formula & space group & functional & remark & formation energy [eV per atom] \\
\hline
Hg2SiTe4 & I-42m & PBEsol & - & -0.09 \\
Pb2SnSTe2 & P3m1 & LDA & - & -0.40 \\
orthorhombic ordered Hf$_{0.5}$Zr$_{0.5}$Al & Amm2 & LDA & - & -0.44 \\
tetragonal Ni-Cu-Zn compound NiCu$_2$Zn & P4/mmm & r²SCAN & - & -0.12 \\
tetragonal calcium ruthenium iridium arsenide CaRuIrAs$_2$ & I$\bar{4}$m2 & OFR2 & - & -0.63 \\
monoclinic hafnium tin titanium selenide HfSnTiSe$_6$ & Cm & OFR2 & doubtful: it includes the strain energy of another functional's geometry & -0.98 \\
monoclinic yttrium vanadium copper telluride YVCu$_2$Te$_4$ & P2/m & PET-OMat-S (machine-learned potential) & - & -0.49 \\
Sn2Ge2STe2Se & Pm & HSE06 & doubtful: it includes the strain energy of another functional's geometry & -0.21 \\
hexagonal Zr-Pt-Cu-Al compound Zr$_3$PtCu$_2$Al$_3$ & P$\bar{6}$2m & HSE06 & - & -0.72 \\
Mg3Au4Sn & Im-3m & PBEsol & - & -0.45 \\
monoclinic Cd$_3$Hg$_3$Se$_2$Te$_4$ & Cm & mBEEF & doubtful: it includes the strain energy of another functional's geometry & -0.41 \\
trigonal GeSi$_6$C & P3m1 & optB86b-vdW & - & 0.26 \\
trigonal TaNb$_2$Si$_2$C$_5$ & P3m1 & MS-PBEl & - & 0.04 \\
orthorhombic zirconium vanadium nitride Zr$_3$VN$_4$ & Pmm2 & r2SCAN+D3(BJ)-ATM & - & -1.67 \\
tetragonal GaAsSiO & P4/nmm & HSE06 & - & -0.43 \\
orthorhombic barium manganese nitride BaMnN$_3$ & Cmcm & PBEsol & - & -0.72 \\
tetragonal Na$_2$CuAsS$_4$ & I$\bar{4}$2m & PET-OMat-S (machine-learned potential) & - & -0.49 \\
monoclinic CuAgGeSeTe$_2$ & P2$_1$ & PET-OMat-S (machine-learned potential) & - & -0.12 \\
trigonal BeZn$_2$SeTe$_2$ & P3m1 & PBEsol & - & -0.46 \\
orthorhombic Ti-Al compound Ti$_3$Al$_5$ & Cmmm & MS2 & - & -0.40 \\
ZnGa2SiO6 & P-3m1 & rVV10 & - & -1.87 \\
cubic sodium barium mercury antimonide NaBaHgSb & F$\bar{4}$3m & PBEsol & - & -0.68 \\
monoclinic Ba$_2$N$_2$Te & C2/m & r2SCAN+D3(BJ)-ATM & - & -1.19 \\
HfTi2Al4 & I4/mmm & optB88-vdW & - & -0.40 \\